{"compound": "ScNi9Ge2", "space_group": "P4/mmm, #123", "method": "r2SCAN meta-GGA", "total magnetic moment per atom [Bohr magnetons per atom]": 0.08}